First-principles data

DFT (PBEsol) predicts that Ga at the Σ5 (001) twist grain boundary in bcc Mo (one impurity atom per 0.99 nm²) (remark: only its sign in r2SCAN was checked against measurements) has a Rice-Wang embrittlement energy per solute atom, signed negative for embrittlers and positive for cohesion enhancers, solute at its lowest-energy site on either fracture surface of -1.10 eV. harmonic transition-state theory on RPBE//rev-vdW-DF2 predicts that the reaction AlH3(N(CH3)3)* → AlH3* + N(CH3)3* on Al-terminated Al3Ti(110) precovered with 7.1 CH3 per nm² (1.4 nm² cell) (remark: an adsorbed state may be short-lived; the layer has a lower arrangement that the search missed; the search may have missed a lower arrangement of the layer; the layer is metastable; may be too fast, as any rise to the separated fragments isn't counted; the reactant is unbound in this method, so this means little) has a 200 °C forward rate constant, log10(k/s⁻¹) of 13.0, a 300 °C forward rate constant, log10(k/s⁻¹) of 13.1 and a 400 °C forward rate constant, log10(k/s⁻¹) of 13.1. HISS predicts that a Si vacancy near the interface of HfO2/SiO2 on Si(001) (1.7 Å into the Si from interface 1, the upper (001) face of Si against SiO2, at a site bonded to 4 Si) (remark: one site in one model; includes a wider rearrangement of the stack; the same calculation in HSE06 missed its lab check) has a trap energy ET − EV for the 0/-1 transition, referenced to the Si valence band of 0.84 eV. DFT (r2SCAN) predicts that As on Ge's site next to a vacancy of Ge in diamond-cubic Ge (Fd-3m) (at the measured lattice, charge -1, atom: As with 3 Ge at 2.48 Å, part of the defect) (remark: the ground state's spin is unsure) has a ground-state partial charge on arsenic from Bader analysis of -0.32 e. RPBE//rev-vdW-DF2 gives H loss from SiH4* to give SiH3* and H* on the Si-terminated (112) facet of tetragonal-phase WSi2 already carrying 14.5 O adatoms per nm² (surface cell area 1.24 nm²) (remark: not checked against measurements; the surface itself rearranges; the layer rearranges into a lower form than its reference; the layer has a lower arrangement that the search missed; may include a further rebuilding of the surface) a surface reaction energy ΔE, each adsorbate in its own cell of 0.13 eV. HSE06 ΔSCF on r2SCAN+rVV10 geometries predicts that a C atom (in C4H12NSi; bonded to 2 H, N and C; C-N 1.50 Å, C-C 1.53 Å) of the adsorbed product of the step O-H* + SiH2(NEt2)2 → O-SiH2(NEt2)* + HNEt2 on hydroxyl-terminated monoclinic HfO2 (-111) (terminal OH: 2.3 nm⁻², bridging OH: 2.3 nm⁻², H2O: 2.3 nm⁻²) (θ = 0.76 nm⁻²) (remark: not checked against measurements; the product may have lower forms) has a C 1s core-level shift (CLS) vs. gas-phase BDEAS C bonded to 2 H, N and C of -0.91 eV. ωB97M-V/SMD//B3LYP-D4 predicts that the third transition state in the aqueous cleavage of the Si-O bond of SiF-O at a bridgehead of the cage Si(OSiH2O)3SiH (a cluster model of SiO2) by HF with H3O⁺ (3 further explicit waters, etchant at 1 mol/L, its parts already together, associative path; at this point: Si-O breaks) has a bond order (Wiberg) of the Si–O linkage to the departing fragment of 0.24, a central Si atomic charge (IAO) of 2.00 e and an IAO charge q(O) of the leaving atom of -0.86 e. HSE06 ΔSCF predicts that an added In atom (bonded to 5 O at 2.01 to 2.13 Å; 5.1 Å into the amorphous Al2O3 from the interface) at In on Al's site (charge 0; 5.1 Å into the amorphous Al2O3 from the interface) in a stack of all-amorphous Al2O3-on-InGaZnO4 stack (remark: atoms' shifts narrowly missed their lab check; one small model of the interface) has a difference of the In 3d binding energy from that of gaseous InCl3 (the solid's counted on a scale that puts the mean O 1s line of the amorphous Al2O3 at 531 eV, and the gas's from the vacuum level) of -8.85 eV. HISS predicts that H_i near the HfO2/GaN(0001) interface (0.1 Å into the GaN from interface 2, the N face, (000-1), of GaN against HfO2, bonded to 1 N at charge +1, bonded to 3 Hf at charge -1, Fermi level at the VBM of GaN, against H2 molecules) (remark: one site in one model; the H stays a proton, with its electrons on the stack's own atoms; not checked against measurements) has an E^f (q = 0) of 1.12 eV. transition-state theory on r2SCAN+rVV10 predicts that the reaction Al-O + NH3 → Al-NH2 + H-O of one molecule with one Al-O bond in Al3O3N in the amorphous state (one 1.98 Å bond picked for low TS energy and forming Al–O–Al angles of 89° and 138°, with 4 O and 1 N on the attacked Al and 3 Al on the leaving O) (remark: not checked against measurements; a learned potential made the glass; other bonds change too; may be several orders of magnitude too high; the search is unsure in glasses with a metal; rough, as the saddle's unstable mode wasn't resolved; the attacked bond doesn't fully break; a higher saddle may lie on the way; no tunnelling or back reaction) has a common logarithm of the rate per bond in s⁻¹ at sorption equilibrium with 1 bar of gas at 25 °C of -13.3. r2SCAN+rVV10//rev-vdW-DF2 gives RuCl3 on the Al/Ru-terminated (110) surface of RuAl (remark: the same calculation in rev-vdW-DF2 missed its lab check; some starts fell apart, so it may be short-lived; the slab's lower magnetic state isn't used) a surface binding energy of the adsorbate, Eb (negative if bound) of -4.97 eV and an energy of formation from Ru(s), HCl(g) and H2(g) of -2.61 eV. r2SCAN+rVV10//rev-vdW-DF2 gives the reaction Ru(cymene)(chd)* → Ru(cymene)* + chd* on Ru(0001) precovered with 5.0 O per nm² (1.59 nm² cell, chd: 1,3-cyclohexadiene, cymene: p-cymene) (remark: the same calculation in rev-vdW-DF2 missed its lab check on clean surfaces' barriers; the barrier may be too high, as the path starts above the reactants' lowest state; the path may rise further; only an estimate, as no saddle converged) a transition-state energy relative to the adsorbed reactant of 1.45 eV. HSE06+D3(BJ)//r2SCAN+rVV10 predicts that a 4-atom Sb nanocluster on the (0001) face of 4H-SiC, with one hydrogen atom bound to each outermost silicon atom (lowest-energy isomer identified, without surface reaction) (remark: the same calculation in r2SCAN+rVV10 missed its lab check; rests on an intact structure that is metastable against reacting with the surface) has an energy released per atom when isolated adatoms aggregate into the cluster (positive if exothermic) of 2.20 eV. DFT (r2SCAN) gives a substitutional silicon impurity at the gallium site next to a substitutional nitrogen impurity at the phosphorus site in 3C-GaP (charge -1, Cs symmetry, local vibrational mode: the 6th highest of 8, mostly of atoms other than the defect's Si and N, in a phonon gap) a greater of the fractional contributions to the mode kinetic energy from the 2 P neighbours 2.43 Å away from the Si of the defect of 0.18, a lesser of the fractional contributions to the mode kinetic energy from the 2 P neighbours 2.43 Å away from the Si of the defect of 0.13, a fractional contribution of a nearby phosphorus atom to the kinetic energy of the mode (greater of 2 such contributions) of 0.13 and a mode kinetic energy fraction on the smaller contributor of 2 nearby P atoms of 0.10. HSE06 on r2SCAN geometries predicts that an O atom (bonded to 3 Ga at 1.83 to 1.89 Å) (the 3rd highest in coupling of 3 such) in Ga2O3 in the amorphous state (quenched structure 6, no defects) (remark: such values missed their lab check; a learned potential made the glass) has an electric quadrupole coupling constant C_Q of the O-17 nucleus of 6.23 MHz. DFT (r2SCAN) predicts that F on O's site next to a vacancy of Be in wurtzite BeO (P63mc) (in its lowest form at each charge) (remark: not checked against measurements) has a relaxation volume for q = -1, EF at the VBM of 3.3 Å³, a relaxation volume at charge -1, Fermi level at the bottom of the conduction band of -4.6 Å³, a biaxial strain coefficient of the formation energy ((001) plane, tensile strain positive) in charge state -1, Fermi energy at the valence-band maximum of -137 meV/%, a lowest slope of formation energy vs. tensile strain among defect orientations, uniaxial stress along [100], charge -1, Fermi level at the valence band maximum of -56 meV/% and a max. dE_f/dε over orientations (uniaxial stress ∥ [100], tensile ε > 0, q = -1, EF = E_VBM) of -49 meV/%. HSE06 on r2SCAN geometries predicts that zinc-blende SiC (3C, F-43m) with 3.12% Mg substitution on the C sublattice (1.5×10²¹ dopants/cm³) (regular array of uncharged dopant atoms, r2SCAN-optimized cell of the undoped host, site point group 3m, spin-orbit effects omitted) (remark: not checked against measurements; another form is close in energy, and other methods may prefer it) has a computed ⟨EIB⟩ − EV of the lowest gap impurity band of 1.40 eV, a computed lowest in-gap impurity band, lower edge relative to the valence band maximum of 1.31 eV, a computed top of the lowest impurity band in the gap above the valence band edge of 1.81 eV, a lowest in-gap IB filling of 100 %, a fraction on Mg of the lowest impurity band in the gap of 4 % and a weight on Mg neighbor sites of the lowest-lying impurity band in the gap of 42 %. RPBE//r2SCAN+rVV10 predicts that the ligand transfer F* + Hhfac → hfac* + HF, which hands hfac to a top Zr atom (originally bonded to 6 F) on ZrF4 (amorphous) (1.39 nm² surface cell) (remark: not checked against measurements; one site of one small amorphous model; other bonds change too) has a ΔEr from isolated reactants to desorbed products of 1.28 eV and an energy to desorb the gaseous product of 0.15 eV. DFT (r2SCAN) predicts that an O atom (bonded to 2 In and 1 Ga; 2.86 Å from the defect) at interstitial H (charge +1; as a hydroxyl; nearest metals Zn at 2.4 Å, Zn at 2.5 Å, In at 2.6 Å, Ga at 2.6 Å and Ga at 2.8 Å) in amorphous indium gallium zinc oxide with an atomic ratio of In:Ga:Zn = 4:1:1 (remark: such values missed their lab check; a learned potential made the glass) has an electric quadrupole coupling constant C_Q of the O-17 nucleus of 4.35 MHz and an asymmetry parameter η of the electric field gradient tensor of 0.72. ωB97M-V//ωB97X-D3(BJ) predicts that the gas-phase dissociative electron attachment e⁻ + LaH(NMe2)2 → La(NMe2)2 + H⁻ (remark: not checked against measurements) has a thermochemical threshold Eth(0 K) of 2.25 eV. ωB97M(2) with measured sublimation enthalpies predicts that the reaction Ir(EtCp)(chd)(g) + 3/2 O3(g) → Ir(s) + cyclo[C(CHCH3)CHCHCHCH](g) + C6H6(g) + 3/2 O2(g) + 3/2 H2O(g) (chd: 1,3-cyclohexadiene) (remark: the same calculation in ωB97M-V missed its lab check) has a reaction enthalpy at 298 K of -4.87 eV. PBEsol ΔSCF on r2SCAN+rVV10 geometries predicts that a B atom (in BCl2; bonded to 2 Cl, and to O of the surface) of reacted BCl3 (split into BCl2 (on O) and CH3Cl (with CH3 from the slab, with no bond to the surface)) on α-cristobalite SiO2(101) with 4.9 OCH3 per nm² (coverage 0.61 per nm²) (remark: not checked against measurements; other products may be lower) has a B 1s chemical shift referenced to the boron atom bonded to 3 Cl in the free BCl3 molecule of -1.92 eV. HSE06 + one-dimensional multiphonon theory predicts that a substitutional magnesium impurity at the gallium site next to a substitutional lithium impurity at the gallium site in wurtzite GaN (net magnetization 1 μB (q = 0), 2 μB (q = -1), metastable geometry for q = -1) (remark: such values missed their lab check badly, and real capture can be far faster) has a direct multiphonon-emission cross section for conduction-band electron capture at 300 K, q = 0 of 4.4e-15 cm², a direct multiphonon-emission cross section for conduction-band electron capture at 150 K, q = 0 of 1.4e-15 cm², a direct multiphonon-emission cross section for conduction-band electron capture at 450 K, q = 0 of 6.7e-15 cm², a Cn (300 K, direct multiphonon capture, defect charge q = 0 before capture) of 1.1e-07 cm³/s and a thermal activation energy of σn near 300 K, electron capture at q = 0 of 0.03 eV. PBEsol (partly with r2SCAN force constants) + T-matrix gives cerium on a lattice site in diamond (C) (defect charge of +2) (remark: not checked against measurements; from a small supercell, whose images affect the defect strongly) a ν_res, lowest resonant scattering frequency of phonons, sharp or broad, from phase shifts of 5.0 THz.